DFT results

Crystal & Space group & Functional & Result \\
\hline
NaCoFeF$_{6}$ (sodium cobalt iron fluoride) & P$\bar{3}$1c & r2SCAN+U & Co quadrupolar coupling constant C$_{Q}$ (absolute value) 96.1 MHz; highest-frequency Co NQR line 20.6 MHz; V$_{zz}$(Fe) 2.19 ×10²¹ V/m²; EFG asymmetry parameter η at the Fe site 0.00; V$_{zz}$(F) -6.30 ×10²¹ V/m²; EFG asymmetry parameter η at the F site 0.64 \\
Hg$_{3}$As$_{2}$Br$_{2}$ & P$\bar{1}$ & r2SCAN+rVV10 & Br quadrupolar coupling constant C$_{Q}$ (absolute value) 219 MHz; highest-frequency Br NQR line 110 MHz \\
Hf2PdAl & P4/nmm & r²SCAN & Al quadrupolar coupling constant C$_{Q}$ (absolute value) 3.17 MHz; highest-frequency Al NQR line 0.952 MHz \\
ZnInAlTe2Se2 & P1 & r2SCAN+rVV10 & In quadrupolar coupling constant C$_{Q}$ (absolute value) 31.3 MHz; highest-frequency In NQR line 5.16 MHz; V$_{zz}$(Al) 0.35 ×10²¹ V/m²; EFG asymmetry parameter η at the Al site 0.66; Al quadrupolar coupling constant C$_{Q}$ (absolute value) 1.25 MHz; highest-frequency Al NQR line 0.351 MHz \\
C$_{16}$H$_{14}$ClNO$_{4}$ & P$\bar{1}$ & r2SCAN+rVV10 & Cl quadrupolar coupling constant C$_{Q}$ (absolute value) 70.0 MHz; highest-frequency Cl NQR line 35.4 MHz \\
CaMg$_{30}$VO$_{32}$ (calcium magnesium vanadium oxide) & P4/mmm & r2SCAN+U & V quadrupolar coupling constant C$_{Q}$ (absolute value) 0.752 MHz; highest-frequency V NQR line 0.161 MHz \\
SrZnO$_{2}$ (strontium zinc oxide) & R$\bar{3}$m & r²SCAN & Zn quadrupolar coupling constant C$_{Q}$ (absolute value) 63.8 MHz; highest-frequency Zn NQR line 19.2 MHz; V$_{zz}$(O) 7.44 ×10²¹ V/m²; EFG asymmetry parameter η at the O site 0.00; O quadrupolar coupling constant C$_{Q}$ (absolute value) 4.60 MHz; highest-frequency O NQR line 1.38 MHz \\
Na$_{3}$PdGa$_{3}$O$_{8}$ (sodium palladium gallium oxide) & R$\bar{3}$m & r²SCAN & Ga quadrupolar coupling constant C$_{Q}$ (absolute value) 12.2 MHz; highest-frequency Ga NQR line 6.10 MHz \\